With r2SCAN meta-GGA, we obtain for BiSc₂As (P6₃/mmc) an As 4s orbital occupancy per atom of 1.6, a DOS-weighted average of E − EF over occupied As 4s states of -11.09 eV, an As 4p orbital occupancy per atom of 4.1 and a DOS-weighted average of E − EF over occupied As 4p states of -3.05 eV.

With r2SCAN+rVV10, we obtain for In₃Tl₅Se₈ (P-42m) a Tl 6s orbital occupancy per atom of 1.7, a centre of gravity of the occupied Tl 6s states with respect to the top of the valence band of -5.00 eV, a Tl 6p orbital occupancy per atom of 1.1, an In 5s orbital occupancy per atom of 1.0, a centre of gravity of the occupied In 5s states with respect to the top of the valence band of -6.14 eV and an In 5p orbital occupancy per atom of 1.6.

With r2SCAN meta-GGA, we obtain for GaAgLa₄O (Cmcm) a Ga 4s orbital occupancy per atom of 1.2, a DOS-weighted average of E − EF over occupied Ga 4s states of -5.73 eV, a Ga 4p orbital occupancy per atom of 2.3, a DOS-weighted average of E − EF over occupied Ga 4p states of -1.14 eV, an O 2p orbital occupancy per atom of 4.7 and a DOS-weighted average of E − EF over occupied O 2p states of -5.15 eV.

With r2SCAN meta-GGA, we obtain for ZrPt (Pnma) a Zr 4d orbital occupancy per atom of 3.0, a DOS-weighted average of E − EF over occupied Zr 4d states of -2.75 eV, a Pt 5d orbital occupancy per atom of 8.8 and a DOS-weighted average of E − EF over occupied Pt 5d states of -4.10 eV.

Calculations on Ga₄Ta₃Zr₂ (P2₁/c) with r2SCAN meta-GGA yield a Ga 4p orbital occupancy per atom of 2.4 and a DOS-weighted average of E − EF over occupied Ga 4p states of -2.62 eV.

With r2SCAN meta-GGA, we obtain for ZnRhNbMg (F-43m) a Nb 4d orbital occupancy per atom of 4.8, a DOS-weighted average of E − EF over occupied Nb 4d states of -2.09 eV, a Rh 4d orbital occupancy per atom of 8.4, a DOS-weighted average of E − EF over occupied Rh 4d states of -2.80 eV, a Zn 3d orbital occupancy per atom of 9.9 and a DOS-weighted average of E − EF over occupied Zn 3d states of -7.37 eV.

With r2SCAN meta-GGA, we obtain for FeHfMgSc (P4mm) a Sc 3d orbital occupancy per atom of 2.0, a DOS-weighted average of E − EF over occupied Sc 3d states of -1.52 eV, a Hf 5d orbital occupancy per atom of 3.3, a DOS-weighted average of E − EF over occupied Hf 5d states of -2.08 eV, a Fe 3d orbital occupancy per atom of 6.9 and a DOS-weighted average of E − EF over occupied Fe 3d states of -1.75 eV.

Calculations on AuGeAs (C2) with r2SCAN meta-GGA yield an As 4s orbital occupancy per atom of 1.7, a centre of gravity of the occupied As 4s states with respect to the top of the valence band of -11.33 eV, an As 4p orbital occupancy per atom of 3.5 and a centre of gravity of the occupied As 4p states with respect to the top of the valence band of -3.67 eV.

Calculations on Rb₂B₂S₇ (C2/c) with r2SCAN+rVV10 yield a Rb 4p orbital occupancy per atom of 6.0, a centre of gravity of the occupied Rb 4p states with respect to the top of the valence band of -10.12 eV, a B 2p orbital occupancy per atom of 2.3, a S 3p orbital occupancy per atom of 4.4 and a centre of gravity of the occupied S 3p states with respect to the top of the valence band of -2.83 eV.

Calculations on Bi₂Ag (C2/m) with r2SCAN+rVV10 yield an Ag 4d orbital occupancy per atom of 9.8, a DOS-weighted average of E − EF over occupied Ag 4d states of -5.04 eV, a Bi 6s orbital occupancy per atom of 1.9, a DOS-weighted average of E − EF over occupied Bi 6s states of -10.96 eV, a Bi 6p orbital occupancy per atom of 3.2 and a DOS-weighted average of E − EF over occupied Bi 6p states of -2.96 eV.

With r2SCAN meta-GGA, we obtain for RbUO₆As (C2/c) a Rb 4p orbital occupancy per atom of 6.0, a centre of gravity of the occupied Rb 4p states with respect to the top of the valence band of -8.42 eV, a U 6d orbital occupancy per atom of 1.7, a centre of gravity of the occupied U 6d states with respect to the top of the valence band of -3.24 eV, a U 5f orbital occupancy per atom of 2.6 and a centre of gravity of the occupied U 5f states with respect to the top of the valence band of -1.69 eV.

Calculations on PdSc₃Ge₃ (C2/m) with r2SCAN meta-GGA yield a Sc 3d orbital occupancy per atom of 1.9, a DOS-weighted average of E − EF over occupied Sc 3d states of -1.92 eV, a Pd 4d orbital occupancy per atom of 9.3, a DOS-weighted average of E − EF over occupied Pd 4d states of -3.90 eV, a Ge 4s orbital occupancy per atom of 1.4 and a DOS-weighted average of E − EF over occupied Ge 4s states of -9.05 eV.

With r2SCAN+U+rVV10, we obtain for MoCoRbCl₆ (C2) a Rb 4p orbital occupancy per atom of 6.0, a centre of gravity of the occupied Rb 4p states with respect to the top of the valence band of -9.29 eV, a Co 3d orbital occupancy per atom of 7.2, a centre of gravity of the occupied Co 3d states with respect to the top of the valence band of -3.21 eV, a Mo 4d orbital occupancy per atom of 4.5 and a centre of gravity of the occupied Mo 4d states with respect to the top of the valence band of -2.56 eV.

With r2SCAN meta-GGA, we obtain for Pd₂Sr₆N (P2₁/c) a Pd 4d orbital occupancy per atom of 9.7, a DOS-weighted average of E − EF over occupied Pd 4d states of -2.61 eV, a N 2p orbital occupancy per atom of 4.9 and a DOS-weighted average of E − EF over occupied N 2p states of -2.06 eV.

With r2SCAN meta-GGA, we obtain for Fe₂SrAsN (Cmcm) a N 2p orbital occupancy per atom of 4.5 and a DOS-weighted average of E − EF over occupied N 2p states of -3.67 eV.

With r2SCAN meta-GGA, we obtain for AlRhLa (P-62m) a La 5d orbital occupancy per atom of 2.2, a DOS-weighted average of E − EF over occupied La 5d states of -2.38 eV, a La 4f orbital occupancy per atom of 0.2, a DOS-weighted average of E − EF over occupied La 4f states of -1.74 eV, a Rh 4d orbital occupancy per atom of 8.4 and a DOS-weighted average of E − EF over occupied Rh 4d states of -2.40 eV.

With r2SCAN+rVV10, we obtain for C12H10N2S2Sn (P-1) a Sn 5p orbital occupancy per atom of 1.5, a centre of gravity of the occupied Sn 5p states with respect to the top of the valence band of -3.51 eV, a C 2p orbital occupancy per atom of 2.9, a centre of gravity of the occupied C 2p states with respect to the top of the valence band of -4.33 eV, a S 3p orbital occupancy per atom of 3.4 and a centre of gravity of the occupied S 3p states with respect to the top of the valence band of -3.35 eV.

With r2SCAN meta-GGA, we obtain for Cu₃Mg₂Y₃ (P6₃/mcm) an Y 4d orbital occupancy per atom of 2.4, a DOS-weighted average of E − EF over occupied Y 4d states of -1.67 eV, a Cu 3d orbital occupancy per atom of 9.7 and a DOS-weighted average of E − EF over occupied Cu 3d states of -3.25 eV.

Calculations on RuNbGe (Ima2) with r2SCAN meta-GGA yield a Ge 4p orbital occupancy per atom of 2.8 and a DOS-weighted average of E − EF over occupied Ge 4p states of -4.25 eV.

With r2SCAN meta-GGA, we obtain for ZrTi2NiPd3As4 (Pm) a Zr 4d orbital occupancy per atom of 3.1, a DOS-weighted average of E − EF over occupied Zr 4d states of -2.92 eV, a Ti 3d orbital occupancy per atom of 2.9, a DOS-weighted average of E − EF over occupied Ti 3d states of -2.30 eV, a Ni 3d orbital occupancy per atom of 8.9 and a DOS-weighted average of E − EF over occupied Ni 3d states of -2.10 eV.

Calculations on AlMgCa (Imma) with r2SCAN meta-GGA yield an Al 3p orbital occupancy per atom of 3.2 and a DOS-weighted average of E − EF over occupied Al 3p states of -2.13 eV.

Calculations on U₄As₃N₄ (Amm2) with r2SCAN meta-GGA yield an As 4p orbital occupancy per atom of 3.3, a DOS-weighted average of E − EF over occupied As 4p states of -2.87 eV, a N 2p orbital occupancy per atom of 3.6 and a DOS-weighted average of E − EF over occupied N 2p states of -3.95 eV.

With r2SCAN+U, we obtain for InMn₂O₅ (Cmcm) an O 2p orbital occupancy per atom of 5.0 and a DOS-weighted average of E − EF over occupied O 2p states of -4.21 eV.

Calculations on Cs2KYF6 (Fm-3m) with r2SCAN meta-GGA yield a Cs 5p orbital occupancy per atom of 5.9, a centre of gravity of the occupied Cs 5p states with respect to the top of the valence band of -4.56 eV, a K 3p orbital occupancy per atom of 6.0, a centre of gravity of the occupied K 3p states with respect to the top of the valence band of -8.67 eV, an Y 4d orbital occupancy per atom of 1.0 and a centre of gravity of the occupied Y 4d states with respect to the top of the valence band of -1.13 eV.

With r2SCAN+rVV10, we obtain for Au3Se5 (P1) an Au 5d orbital occupancy per atom of 9.4, a DOS-weighted average of E − EF over occupied Au 5d states of -4.48 eV, a Se 4p orbital occupancy per atom of 4.3 and a DOS-weighted average of E − EF over occupied Se 4p states of -3.50 eV.

Calculations on PtLa₂CaSr (P4/mmm) with r2SCAN meta-GGA yield a La 5d orbital occupancy per atom of 2.3, a DOS-weighted average of E − EF over occupied La 5d states of -1.56 eV, a La 4f orbital occupancy per atom of 0.1, a DOS-weighted average of E − EF over occupied La 4f states of -2.25 eV, a Pt 5d orbital occupancy per atom of 8.9 and a DOS-weighted average of E − EF over occupied Pt 5d states of -3.97 eV.

With r2SCAN+rVV10, we obtain for Cs2KHgBr5 (Cmc21) a Br 4p orbital occupancy per atom of 5.7 and a centre of gravity of the occupied Br 4p states with respect to the top of the valence band of -0.92 eV.

Calculations on PbTe (Cm) with r2SCAN+rVV10 yield a Pb 6s orbital occupancy per atom of 1.9, a centre of gravity of the occupied Pb 6s states with respect to the top of the valence band of -7.62 eV, a Pb 6p orbital occupancy per atom of 1.8, a Te 5s orbital occupancy per atom of 1.8, a centre of gravity of the occupied Te 5s states with respect to the top of the valence band of -10.53 eV and a Te 5p orbital occupancy per atom of 4.4.

Calculations on AlCo₂U₂ (P4/mbm) with r2SCAN meta-GGA yield an Al 3p orbital occupancy per atom of 1.8 and a DOS-weighted average of E − EF over occupied Al 3p states of -2.49 eV.

Calculations on MnCuSb (F-43m) with r2SCAN meta-GGA yield a Sb 5p orbital occupancy per atom of 4.2 and a DOS-weighted average of E − EF over occupied Sb 5p states of -3.81 eV.

With r2SCAN meta-GGA, we obtain for Al₃Ru₂ (I4/mmm) a Ru 4d orbital occupancy per atom of 7.7, a DOS-weighted average of E − EF over occupied Ru 4d states of -2.29 eV, an Al 3p orbital occupancy per atom of 2.0 and a DOS-weighted average of E − EF over occupied Al 3p states of -3.94 eV.

With r2SCAN meta-GGA, we obtain for GaRhCoNb (F-43m) a Nb 4d orbital occupancy per atom of 4.2, a DOS-weighted average of E − EF over occupied Nb 4d states of -3.17 eV, a Co 3d orbital occupancy per atom of 7.8, a DOS-weighted average of E − EF over occupied Co 3d states of -2.48 eV, a Rh 4d orbital occupancy per atom of 8.2 and a DOS-weighted average of E − EF over occupied Rh 4d states of -3.49 eV.